Ba₂HfFeO₆ (Fm3̄m, cubic) | EV93 | density of states within about 0.4 eV of the Fermi level 0.217 states/eV per atom | spin polarisation near the Fermi level 51.47 % | largest spin moment on one atom 3.354 μB
La₂Ir₄NiGe₃ (P4̄m2, tetragonal) | HSEsol | density of states within about 0.4 eV of the Fermi level 0.434 states/eV per atom
ScIBr (P2₁/m, monoclinic) | HSE06+D3(BJ) (remark: doubtful: the cells may differ in a second way, such as a distortion that only some of them made, so their differences needn't come from the stated change) | density of states within about 0.4 eV of the Fermi level 0.501 states/eV per atom
Ti₅Sn₂ (C2/m, monoclinic), Nb atom occupying a Ti lattice site (site 1 of 3), 1 of 20 replaced | HSE06 | density of states within about 0.4 eV of the Fermi level 0.680 states/eV per atom
infinite-layer SrCuO2 (P4/mmm), Ca substituting for Sr, 1 in 8 | r²SCAN+D4+SOC | density of states within about 0.4 eV of the Fermi level 0.179 states/eV per atom
Ta₃Mn (Pm3̄n, cubic), Nb atom occupying a Ta lattice site, 1 of 24 replaced | r²SCAN+rVV10 | density of states within about 0.4 eV of the Fermi level 0.993 states/eV per atom
NbSiSb (P4/nmm, tetragonal) | HSE06 | density of states within about 0.4 eV of the Fermi level 0.159 states/eV per atom
Ti4Ni2O (Fd-3m), Pt substituting for Ni, 1 in 8 | BEEF-vdW | density of states within about 0.4 eV of the Fermi level 1.057 states/eV per atom | spin polarisation near the Fermi level 5.07 % | net spin moment of the cell 4.33 μB | largest spin moment on one atom 0.269 μB
ZrCo₅ (F4̄3m, cubic), neutral Zr-site vacancy, supercell of 24 atoms | PBEsol | density of states within about 0.4 eV of the Fermi level 1.355 states/eV per atom | spin polarisation near the Fermi level -68.58 % | net spin moment of the cell 29.46 μB | largest spin moment on one atom 1.798 μB
Ti₃NbC₂N₂ (Cmmm, orthorhombic) | vdW-DF3-opt1 | density of states within about 0.4 eV of the Fermi level 0.366 states/eV per atom
IrPt₂Al₃ (I4/mmm, tetragonal), neutral Al-site vacancy (next to 4 Al, 4 Ir and 4 Pt), supercell of 24 atoms | rev-vdW-DF2 (remark: doubtful) | density of states within about 0.4 eV of the Fermi level 0.229 states/eV per atom
Ca₄PtBiO (I4mm, tetragonal), Cl atom occupying an O lattice site, 1 of 5 replaced | HSE06 | density of states within about 0.4 eV of the Fermi level 0.279 states/eV per atom